DFT results

The (100) surface of Fe6PtNi2 (C2/m) (10.5 Å film) was studied in DFT (r2SCAN), where its net spin moment equals 2.16 Bohr magnetons per atom.

The (101) face of Sc<sub>2</sub>ZrCo<sub>3</sub> (P4/mmm) (film 11.8 angstroms in thickness) was studied in r2SCAN+rVV10, where its net spin moment equals 0.25 Bohr magnetons per atom.

Within DFT (PBEsol), the (10-10) face of MnNi<sub>3</sub>Zn<sub>2</sub> (P-3m1) (film 7.0 angstroms in thickness) is found to have a net spin moment of 0.73 Bohr magnetons per atom.

Within HISS, a 2D sheet of Hf<sub>2</sub>VS<sub>6</sub> (R-3) (1L nanosheet) is found to have a net spin moment of 0.11 Bohr magnetons per atom.

A (001) slab of RbTiSe<sub>2</sub> (~8 Å thick, indexed on the ordered crystal's axes, outermost Se replaced by S) was studied in DFT (PBEsol), where its net spin moment equals 0.25 Bohr magnetons per atom.

Within hybrid DFT (HSE06), the (110) face of Sc<sub>5</sub>FeZn<sub>4</sub> (P4/mmm) (film 6.8 angstroms in thickness) is found to have a net spin moment of 0.05 Bohr magnetons per atom.

The (110) surface of Nb2CrMn (Fm-3m) (4.3 Å film) was studied in MGGAC, where its net spin moment equals 0.95 Bohr magnetons per atom.

Ti3CoPd2 (P4/mmm) was studied in DFT (r2SCAN) (remark: doubtful: it relaxed to a cell whose proportions differ from the given one's by over 8%), where its net spin moment equals 0.31 Bohr magnetons per atom.